an O vacancy holding two H in amorphous InGaZnO4, mean over sites by HISS (remark: a learned potential made the glass; not checked against measurements; a larger cell would probably lower r2SCAN's barrier at some sites) -> minimum single-hop activation energy for 2 M–H → H2 (q = 0) 1.49 eV